compound  space group  system  theory  remark  result
4H-silicon carbide  P6$_{3}$mc, hexagonal  Pt$_{Si}$ defect, 4H polytype, charge +1, spin 1/2, on the hexagonal site of Si, about Cs symmetry, nucleus: C with 3 Si at 1.88 to 1.91 Å and 1 Pt at 2.01 Å, 2.01 Å from the atom with the most spin, mean of 2 alike  HSE06  -  isotropic ¹³C hyperfine coupling a 3.86 MHz; axial ¹³C hyperfine coupling b (A∥ = a + 2b) 8.05 MHz; net spin on the atom (in its Voronoi cell) 0.076 electrons; net s spin on the atom (in its PAW sphere) 0.002 electrons; net p spin on the atom (in its PAW sphere) 0.035 electrons
diamond (carbon)  -  V$_{C}$–Sn$_{C}$ complex, charge +1, spin 1/2, about C2h symmetry, nucleus: C with 4 C at 1.54 to 1.55 Å, 2.41 Å from the atom with the most spin, mean of 2 alike  r2SCAN on HSE06 geometries  in a test radical the isotropic part was over 25% off the all-electron value  isotropic ¹³C hyperfine coupling a 13.8 MHz; axial ¹³C hyperfine coupling b (A∥ = a + 2b) 2.67 MHz